Q: What does SCAN give for In5PSb4 (R3m) (remark: doubtful: it includes the strain energy of another functional's geometry)?
A: The formation energy from the elements is -0.16 eV atom⁻¹.